DFT results

The (001) surface of Cs2S in Pnma (15.4 Å film) was studied in HSE03, where its EA equals 0.96 eV.